DFT-r2SCAN predicts that La<sub>2</sub>Cu<sub>4</sub>Ge<sub>3</sub>Si [P-4m2] has a wavelength (dip in reflectance) of 720 nm and a reflectance (dip in reflectance) of 46 %.
DFT-r2SCAN predicts that La<sub>3</sub>Ir<sub>2</sub>Ga<sub>4</sub> [C2/m] has a wavelength (dip in reflectance) of 480 nm and a reflectance (dip in reflectance) of 44 %.
DFT-r2SCAN predicts that La<sub>2</sub>Al<sub>3</sub>Sn [Pmm2] has a wavelength (dip in reflectance) of 540 nm and a reflectance (dip in reflectance) of 45 %.
DFT-r2SCAN predicts that Ti2Ta3Nb2 [C2/m] has a wavelength (dip in reflectance) of 540 nm and a reflectance (dip in reflectance) of 44 %.
r2SCAN+rVV10 gives In<sub>15</sub>GaBi<sub>4</sub> [P4/mmm] a wavelength (dip in reflectance) of 610 nm and a reflectance (dip in reflectance) of 80 %.
DFT-r2SCAN predicts that ScNb<sub>5</sub>C<sub>6</sub> [C2/m] has a wavelength (dip in reflectance) of 520 nm and a reflectance (dip in reflectance) of 32 %.
DFT-r2SCAN predicts that SrAgAl<sub>3</sub> [I4mm] has a wavelength (dip in reflectance) of 490 nm and a reflectance (dip in reflectance) of 48 %.
DFT-r2SCAN predicts that antiperovskite Lu3InN [Pm-3m] has a wavelength (dip in reflectance) of 440 nm and a reflectance (dip in reflectance) of 48 %.
DFT-r2SCAN predicts that La<sub>3</sub>Rh<sub>2</sub>Zn<sub>4</sub> [C2/m] has a wavelength (dip in reflectance) of 580 nm and a reflectance (dip in reflectance) of 50 %.
DFT-r2SCAN gives Pr3Pt3Sb4 [I-43d] a wavelength (dip in reflectance) of 450 nm and a reflectance (dip in reflectance) of 41 %.
DFT-r2SCAN gives Sc3PtCu2In3 [P-62m] a wavelength (dip in reflectance) of 410 nm and a reflectance (dip in reflectance) of 39 %.
DFT-r2SCAN predicts that YRh<sub>3</sub>Ge<sub>2</sub> [P6<sub>3</sub>/mmc] has a wavelength (dip in reflectance) of 450 nm and a reflectance (dip in reflectance) of 43 %.
DFT-r2SCAN predicts that MgCu<sub>3</sub> [I4/mmm] has a wavelength (dip in reflectance) of 450 nm and a reflectance (dip in reflectance) of 41 %.
DFT-r2SCAN gives GaHfTe [P4/nmm] a wavelength (dip in reflectance) of 600 nm and a reflectance (dip in reflectance) of 33 %.
DFT-r2SCAN gives Ta<sub>2</sub>Nb [P-3m1] a wavelength (dip in reflectance) of 500 nm and a reflectance (dip in reflectance) of 43 %.
DFT-r2SCAN predicts that MgTiIrIn [P4mm] has a wavelength (dip in reflectance) of 580 nm and a reflectance (dip in reflectance) of 52 %.
DFT-r2SCAN gives TmAlSi [Cmcm] a wavelength (dip in reflectance) of 540 nm and a reflectance (dip in reflectance) of 52 %.
r2SCAN+rVV10 predicts that Y<sub>8</sub>Bi<sub>3</sub>Te<sub>4</sub>Se [R-3m] has a wavelength (dip in reflectance) of 720 nm and a reflectance (dip in reflectance) of 23 %.
DFT-r2SCAN gives Ru<sub>5</sub>Ir [P-62m] a wavelength (dip in reflectance) of 400 nm and a reflectance (dip in reflectance) of 70 %.
r2SCAN+U gives quadruple perovskite CaCu<sub>3</sub>Fe<sub>4</sub>O<sub>12</sub> [Im-3] a wavelength (dip in reflectance) of 550 nm and a reflectance (dip in reflectance) of 25 %.
DFT-r2SCAN predicts that Ag3Sb [Pmmn] has a wavelength (dip in reflectance) of 690 nm and a reflectance (dip in reflectance) of 56 %.
DFT-r2SCAN gives Nb4InSnC2 [P-6m2] a wavelength (dip in reflectance) of 680 nm and a reflectance (dip in reflectance) of 45 %.
DFT-r2SCAN predicts that CuAu<sub>2</sub>Zn [I4/mmm] has a wavelength (dip in reflectance) of 420 nm and a reflectance (dip in reflectance) of 42 %.
DFT-r2SCAN gives Ti<sub>4</sub>Ru<sub>7</sub>Ge<sub>6</sub> [Im-3m] a wavelength (dip in reflectance) of 420 nm and a reflectance (dip in reflectance) of 52 %.